Simulation summary

YInAlN3 [P3m1] by GGA-PBE -> cell length a 3.264 Å, c lattice constant 7.866 Å